Crystal  Symmetry  Case  Method  Remark  Result
the reaction Ru(CH2CHCHCH2)(PhEt)* → Ru(CH2CHCHCH)(PhEt)* + H* on Ru(0001) precovered with 10.1 H per nm²  -  1.59 nm² cell, PhEt: ethylbenzene  harmonic transition-state theory on RPBE//rev-vdW-DF2  the barrier may be far too high, as the path may not begin at the reactant's lowest pose; the search may have missed a lower arrangement of the layer; may be too fast, as any rise to the separated fragments isn't counted  log10 k_fwd (s⁻¹) at 200 °C 1.0; log10 k_fwd (s⁻¹) at 300 °C 3.1; log10 k_fwd (s⁻¹) at 400 °C 4.5; log10 of the reactive uptake coefficient at 300 °C, excluding site blocking by the layer -15.5
Si-I  -  Al interstitial, in the q = +1 charge state  PBEsol  from a small supercell, whose images affect the defect strongly  isotropic on-site force constant of Al 8.0 eV/Å²
TiZrPb2O6  R3m  Al substitutional on Ti  r2SCAN with HSE06 band edges + a polaron self-interaction correction  such peaks were too low in GaN; this method missed its lab check on levels  E_em (radiative e⁻ capture, initial charge 0) 2.61 eV
SrCu2As2  I4/mmm  r2SCAN structure  HSE06 + Boltzmann transport with a constant relaxation time  the same calculation in r2SCAN missed its lab check on Hall coefficients for a constant mean free path  295 K ordinary Hall coeff. (low field, B along a, − for electrons, + for holes) 11.7 ×10⁻¹⁰ m³/C; low-field ordinary Hall coefficient R_H at 295 K for B ∥ c 1.16 ×10⁻¹⁰ m³/C; direction-averaged ordinary low-field Hall coefficient R_H at 295 K (negative for electrons) 8.20 ×10⁻¹⁰ m³/C